[DFT-PBEsol] LaPdGe2Si, thin (100)-oriented layer, film thickness ~11 Å, plane indexed on the ordered lattice: theoretical band gap = 0.00 eV